Simulation summary

[r2SCAN] Ca₂YNbO₆ [R3]: volume per atom = 13.7 A^3/atom
[r2SCAN] NaAl(CO₃)(OH)₂ [Imma]: calculated direct band gap = 5.99 eV
[r2SCAN] Cs₄Mo₃O₁₀(OH)₂ [P1]: electronic part of the relative permittivity at the r²SCAN level = 2.69
[VASP (PBEsol)] SnS with 10^19.95 thallium dopant atoms per cubic centimetre, synthesized at 500 °C with the anion share set to 0.98: log10 of the p-type carrier density in 1/cm³ = 19.99, log10 of the compensating charge concentration in cm⁻³ = 13.58, dopant supersaturation = -0.288 eV
[the study of a defect (r2SCAN, against HSE06's band edges)] spinel MgAl₂S₄, interstitial hydrogen: defect formation enthalpy at mid-gap E_F under the growth conditions most favourable to the defect = 1.67 eV
[r2SCAN+rVV10] KBePS₄ [I4̄]: magnetic moment = 0.00 μB/atom
[r2SCAN] Y₃Cu₄Sn₄ [Immm]: mass per unit volume = 7.31 g/cm³, energy above the lowest-energy combination of other phases = -16 meV per atom, E_coh = 4.28 eV per atom, total DOS at the Fermi energy = 0.21 per eV per atom
[PBE] RhBi2 [Fm-3m]: calculated VBM–CBM gap = 0.00 eV [observed: RhBi2 (phase not stated): band gap = 0 eV (a metal, no gap)]
[r2SCAN] Sr3Pd2As2 [Immm]: mass per unit volume = 5.66 g/cm³, energy above the lowest-energy combination of other phases = 47 meV per atom, E_coh = 3.79 eV per atom, total DOS at the Fermi energy = 0.31 per eV per atom
[VASP (PBEsol)] Cu/S co-doped ZnTe (Cu: 10^17.26 cm⁻³, S: 10^17.5 cm⁻³, growth temperature: 1000 °C, anion share: 0.8): log10 of the p-type carrier density in 1/cm³ = 19.25, log10 of the compensating charge concentration in cm⁻³ = 13.74, common logarithm of the solubility per cubic centimeter = 20.58, dopant supersaturation = -0.825 eV
[r2SCAN] La2Ru2Al [C2/c]: magnetic moment = 0.00 μB/atom
[VASP (PBE+U)] C-doped Al₃Ga₃₃N₃₆: defect level (VBM = 0) = 0.9557 eV, h⁺ capture barrier = 0.263 eV, log₁₀ of the hole capture constant c_p = -7.34 cm³/s, DLTS peak temperature T_m = 447 K
[r2SCAN] Nd₄O₄Se₃ [Amm2], (1 0 1) facet: γ_surf = 0.77 J m-2
[HSE06+D3] Mg₂B₃N₃Te₂ [P321]: calculated direct band gap = 4.11 eV, mass per unit volume = 3.55 g/cm³, energy above the lowest-energy combination of other phases = 102 meV per atom
[r2SCAN] Ca₃Pd₂ [R3̄]: volume per atom = 25.9 A^3/atom
[r2SCAN+rVV10] LaPdSn [Pnma], (101) surface: γ_surf = 1.01 J m-2